Calculated properties

rev-vdW-DF2//r²SCAN+rVV10 run on a-Al2O3 slab with 7.2 surface OH per nm², reaction Ru(tmm)(CO)3 → Ru(tmm)(CO)2* + CO (Ru(tmm)(CO)3 = tricarbonyl(trimethylenemethane)ruthenium) at a full inhibitor layer of bis(dimethylamino)dimethylsilane (bound by SiMe2(NMe2)2 + H* → SiC4H12N* + C2H7N; 1.8 per nm²), 1.11 nm² cell (remark: not checked against measurements; from a constrained structure, not a true saddle; one patch of a glass that a learned potential made; the slab has a lower form) finished: transition-state energy relative to the separated reactants = 2.11 eV, activation barrier relative to the adsorbed state = 2.60 eV, transition-state energy difference between the inhibited and uninhibited surfaces (inhibited − uninhibited, each at its best site) = 1.23 eV
rev-vdW-DF2//r²SCAN+rVV10 run on amorphous Si3N4, surface groups: 4.3 NH2/nm² + 4.3 NH/nm², reaction N-H* + MoCl5 → N-MoCl4* + HCl at a full inhibitor layer of acetylacetone (enol) (bound by Hacac + NH2* → C5H7O2* + NH3; 3.4 per nm²), less one molecule per cell,, 1.16 nm² cell (remark: not checked against measurements; from a constrained structure, not a true saddle; its edge-sharing tetrahedra may be unusually reactive; one patch of a glass that a learned potential made; the slab has a lower form; the true top may be higher) finished: transition-state energy relative to the separated reactants = 0.40 eV, activation barrier relative to the adsorbed state = 1.77 eV, transition-state energy difference between the inhibited and uninhibited surfaces (inhibited − uninhibited, each at its best site) = 1.23 eV
r²SCAN+rVV10 run on a-SiO2 slab with 4.1 surface OH per nm², reaction O-H* + HfCp(NMe2)3 → O-Hf(C5H5)(NMe2)2* + HNMe2 (HfCp(NMe2)3 = (cyclopentadienyl)tris(dimethylamido)hafnium) at a full inhibitor layer of bis(dimethylamino)dimethylsilane (bound by SiMe2(NMe2)2 + H* → SiC4H12N* + C2H7N; 2.1 per nm²), less one molecule per cell,, 1.45 nm² cell (remark: not checked against measurements; one patch of a glass that a learned potential made; the reference layer relaxed to a lower form; the slab has a lower form) finished: transition-state energy relative to the separated reactants = -0.70 eV, activation barrier relative to the adsorbed state = 0.18 eV, transition-state energy difference between the inhibited and uninhibited surfaces (inhibited − uninhibited, each at its best site) = 0.90 eV, reaction energy from the separated reactants to the adsorbed products = -1.88 eV, energy of the separated products relative to the separated reactants = -1.35 eV
r²SCAN+rVV10 run on clean W(110), reaction [C2H5O]* + MoCl5 → Cl* + [C2H5O]MoCl4* at a full inhibitor layer of ethanol (bound by EtOH → C2H5O* + ½ H2; 6.7 per nm²), less one molecule per cell,, 1.48 nm² cell (remark: not checked against measurements; from a constrained structure, not a true saddle; the reference layer relaxed to a lower form; the top may be a constrained point on the way into the layer) finished: transition-state energy relative to the separated reactants = -1.55 eV